Calculated properties

- SiCl3OC(CH3)(CHC(CH3)(O)) adsorbed on Ru/Si-terminated CsCl-type RuSi(110): rev-vdW-DF2 (remark: this method missed its lab check on binding energies; a lower, chelated state may have been missed) harmonic free energy of adsorption at 10 Pa (200 °C) 0.35 eV, harmonic free energy of adsorption at 10 Pa (300 °C) 0.67 eV, harmonic free energy of adsorption at 10 Pa (400 °C) 0.99 eV